Relaxed structures from a DFT study of Rh on Ni's site at the 1/2⟨110⟩ edge dislocation in Ni (Fm-3m)

They can include metastable forms and reference structures, such as a clean host or a free molecule. Learned potentials proposed many of the starting structures, and made any amorphous part.

The defect in the perfect supercell (Ni287Rh, net moment 185 μB), relaxed in RPBE with the first 48 atoms held:
288
Lattice="20.1097 0 0 10.0548 18.4719 0 0 0 8.7077" pbc="T T T"
Ni 5.027 6.157 0
Ni 7.541 6.157 0
Ni 10.055 6.157 0
Ni 12.569 6.157 0
Ni 8.798 2.052 0.726
Ni 16.339 8.21 0.726
Ni 18.853 8.21 0.726
Ni 21.367 8.21 0.726
Ni 18.853 14.367 0.726
Ni 7.541 4.105 1.451
Ni 10.055 4.105 1.451
Ni 17.596 10.262 1.451
Ni 20.11 10.262 1.451
Ni 8.798 0 2.177
Ni 6.284 6.157 2.177
Ni 8.798 6.157 2.177
Ni 11.312 6.157 2.177
Ni 18.853 12.315 2.177
Ni 15.082 8.21 2.903
Ni 17.596 8.21 2.903
Ni 20.11 8.21 2.903
Ni 22.623 8.21 2.903
Ni 8.798 4.105 3.628
Ni 18.853 10.262 3.628
Ni 5.027 6.157 4.354
Ni 7.541 6.157 4.354
Ni 10.055 6.157 4.354
Ni 12.569 6.157 4.354
Ni 8.798 2.052 5.08
Ni 16.339 8.21 5.08
Ni 18.853 8.21 5.08
Ni 21.367 8.21 5.08
Ni 18.853 14.367 5.08
Ni 7.541 4.105 5.805
Ni 10.055 4.105 5.805
Ni 17.596 10.262 5.805
Ni 20.11 10.262 5.805
Ni 8.798 0 6.531
Ni 6.284 6.157 6.531
Ni 8.798 6.157 6.531
Ni 11.312 6.157 6.531
Ni 18.853 12.315 6.531
Ni 15.082 8.21 7.257
Ni 17.596 8.21 7.257
Ni 20.11 8.21 7.257
Ni 22.623 8.21 7.257
Ni 8.798 4.105 7.982
Ni 18.853 10.262 7.982
Ni 0.017 0.028 0.007
Ni 2.522 0.004 0.001
Ni 5.032 0.001 0.001
Ni 7.542 0.001 0.001
Ni 10.053 0.001 0
Ni 12.564 0.001 0.001
Ni 15.073 0.005 0
Ni 17.578 0.028 0.007
Ni 15.082 6.159 0
Ni 22.624 6.159 0
Ni 7.539 12.305 0.003
Ni 10.057 12.306 0.003
Ni 12.57 12.312 0.001
Ni 15.083 12.314 0
Ni 17.596 12.314 0
Ni 20.109 12.314 0
Ni 22.622 12.314 0
Ni 25.135 12.312 0.001
Ni 1.264 2.064 0.728
Ni 3.773 2.055 0.726
Ni 6.286 2.053 0.726
Ni 11.31 2.053 0.726
Ni 13.822 2.055 0.726
Ni 16.332 2.064 0.727
Ni 18.853 2.062 0.725
Ni 6.284 8.208 0.727
Ni 8.798 8.207 0.727
Ni 11.312 8.208 0.727
Ni 13.825 8.21 0.726
Ni 23.88 8.21 0.726
Ni 8.797 14.34 0.746
Ni 11.318 14.362 0.729
Ni 13.829 14.366 0.725
Ni 16.341 14.367 0.725
Ni 21.364 14.367 0.725
Ni 23.876 14.366 0.725
Ni 26.388 14.363 0.729
Ni 17.595 4.11 1.449
Ni 20.111 4.109 1.45
Ni 2.517 4.11 1.452
Ni 5.029 4.106 1.452
Ni 12.567 4.106 1.452
Ni 15.079 4.11 1.452
Ni 7.541 10.258 1.454
Ni 10.055 10.258 1.454
Ni 12.569 10.261 1.452
Ni 15.083 10.262 1.451
Ni 22.623 10.262 1.451
Ni 25.137 10.261 1.452
Ni 10.072 16.42 1.477
Ni 12.58 16.42 1.451
Ni 15.087 16.42 1.451
Ni 17.597 16.42 1.452
Ni 20.108 16.42 1.452
Ni 22.618 16.42 1.451
Ni 25.125 16.42 1.451
Ni 27.633 16.42 1.477
Ni 1.264 0.005 2.178
Ni 3.776 0.002 2.178
Ni 6.287 0.001 2.178
Ni 11.309 0.001 2.178
Ni 13.82 0.002 2.178
Ni 16.332 0.005 2.178
Ni 18.853 0.006 2.177
Ni 3.771 6.159 2.177
Ni 13.825 6.159 2.177
Ni 16.339 6.16 2.176
Ni 18.853 6.16 2.176
Ni 21.367 6.159 2.176
Ni 8.798 12.303 2.186
Ni 11.313 12.312 2.179
Ni 13.827 12.314 2.177
Ni 16.34 12.314 2.176
Ni 21.366 12.314 2.176
Ni 23.879 12.314 2.177
Ni 26.393 12.312 2.179
Ni 2.516 2.055 2.903
Ni 5.029 2.054 2.904
Ni 7.542 2.053 2.903
Ni 10.054 2.053 2.903
Ni 12.567 2.054 2.903
Ni 15.079 2.055 2.903
Ni 17.595 2.057 2.899
Ni 20.111 2.057 2.899
Ni 5.027 8.209 2.903
Ni 7.541 8.208 2.904
Ni 10.055 8.208 2.904
Ni 12.569 8.209 2.903
Ni 10.058 14.363 2.909
Ni 12.573 14.366 2.903
Ni 15.085 14.366 2.902
Ni 17.597 14.367 2.902
Ni 20.109 14.367 2.902
Ni 22.621 14.367 2.902
Ni 25.133 14.366 2.902
Ni 27.648 14.363 2.909
Ni 3.772 4.106 3.629
Ni 6.285 4.105 3.629
Ni 11.311 4.105 3.628
Ni 13.824 4.106 3.629
Ni 16.338 4.107 3.627
Ni 18.853 4.111 3.623
Ni 21.367 4.107 3.627
Ni 6.283 10.26 3.63
Ni 8.798 10.256 3.633
Ni 11.312 10.26 3.63
Ni 13.826 10.261 3.628
Ni 16.34 10.262 3.628
Ni 21.366 10.262 3.628
Ni 23.879 10.261 3.628
Ni 11.326 16.419 3.628
Ni 13.831 16.419 3.628
Ni 16.342 16.419 3.628
Ni 18.853 16.419 3.628
Ni 21.364 16.419 3.628
Ni 23.874 16.42 3.628
Ni 26.379 16.42 3.628
Ni 28.907 16.419 3.628
Ni 0.003 0.004 4.347
Ni 17.593 0.004 4.347
Ni 2.518 0.001 4.354
Ni 5.03 0.001 4.355
Ni 7.542 0 4.354
Ni 10.054 0 4.354
Ni 12.566 0.001 4.355
Ni 15.078 0.001 4.354
Ni 15.082 6.158 4.354
Ni 17.596 6.159 4.353
Ni 20.11 6.159 4.353
Ni 22.623 6.158 4.354
Ni 7.54 12.31 4.357
Ni 10.056 12.31 4.357
Ni 12.571 12.312 4.354
Ni 15.084 12.313 4.353
Ni 17.597 12.314 4.354
Ni 20.109 12.314 4.354
Ni 22.621 12.313 4.353
Ni 25.134 12.312 4.354
Ni 1.258 2.055 5.077
Ni 3.772 2.053 5.08
Ni 6.285 2.053 5.08
Ni 11.311 2.053 5.08
Ni 13.824 2.053 5.08
Ni 16.338 2.055 5.077
Ni 18.853 2.064 5.07
Ni 6.284 8.208 5.08
Ni 8.798 8.207 5.081
Ni 11.312 8.208 5.08
Ni 13.826 8.208 5.08
Ni 23.879 8.208 5.08
Ni 8.798 14.361 5.08
Ni 11.319 14.362 5.078
Ni 13.831 14.365 5.078
Ni 16.341 14.366 5.079
Ni 21.364 14.366 5.079
Ni 23.874 14.365 5.078
Ni 26.387 14.362 5.078
Ni 2.514 4.106 5.804
Ni 5.028 4.105 5.805
Ni 12.568 4.105 5.805
Ni 15.082 4.106 5.804
Ni 17.596 4.109 5.803
Ni 20.11 4.109 5.803
Ni 7.54 10.257 5.807
Ni 10.056 10.257 5.807
Ni 12.572 10.257 5.804
Ni 15.084 10.261 5.805
Ni 22.622 10.261 5.805
Ni 25.134 10.257 5.804
Ni 10.073 16.419 5.779
Ni 12.58 16.419 5.806
Ni 15.088 16.419 5.805
Ni 17.598 16.419 5.805
Ni 20.108 16.419 5.805
Ni 22.618 16.419 5.805
Ni 25.125 16.419 5.805
Ni 27.633 16.419 5.779
Ni 1.263 0.004 6.527
Ni 3.775 0.001 6.531
Ni 6.286 0 6.531
Ni 11.309 0 6.531
Ni 13.821 0.001 6.531
Ni 16.333 0.005 6.527
Ni 18.852 0.027 6.51
Ni 3.77 6.157 6.531
Ni 13.826 6.157 6.531
Ni 16.339 6.159 6.53
Ni 18.853 6.16 6.53
Ni 21.367 6.159 6.53
Ni 8.798 12.305 6.532
Ni 11.319 12.302 6.529
Ni 13.828 12.312 6.53
Ni 16.34 12.314 6.53
Ni 21.365 12.314 6.53
Ni 23.877 12.312 6.53
Ni 26.387 12.303 6.529
Ni 10.072 14.339 7.25
Ni 27.634 14.339 7.249
Ni 2.515 2.055 7.256
Ni 5.029 2.053 7.257
Ni 7.542 2.053 7.257
Ni 10.054 2.053 7.257
Ni 12.567 2.053 7.257
Ni 15.08 2.055 7.256
Ni 17.594 2.062 7.253
Ni 20.112 2.062 7.253
Ni 5.027 8.208 7.257
Ni 7.541 8.207 7.258
Ni 10.055 8.207 7.258
Ni 12.569 8.208 7.257
Ni 12.577 14.362 7.256
Ni 15.087 14.366 7.256
Ni 17.597 14.366 7.256
Ni 20.108 14.366 7.256
Ni 22.619 14.366 7.256
Ni 25.128 14.363 7.256
Ni 3.771 4.106 7.982
Ni 6.285 4.105 7.982
Ni 11.311 4.105 7.982
Ni 13.825 4.106 7.982
Ni 16.338 4.109 7.981
Ni 18.853 4.111 7.98
Ni 21.368 4.109 7.981
Ni 6.283 10.258 7.983
Ni 8.798 10.256 7.984
Ni 11.313 10.258 7.983
Ni 13.826 10.261 7.982
Ni 16.34 10.262 7.982
Ni 21.366 10.262 7.982
Ni 23.879 10.261 7.982
Ni 11.345 16.419 7.982
Ni 13.841 16.419 7.982
Ni 16.346 16.419 7.982
Ni 18.853 16.419 7.982
Ni 21.359 16.419 7.982
Ni 23.864 16.419 7.982
Ni 26.36 16.419 7.981
Rh 28.907 16.419 7.982
Ni 17.596 6.16 8.707
Ni 20.11 6.16 8.707
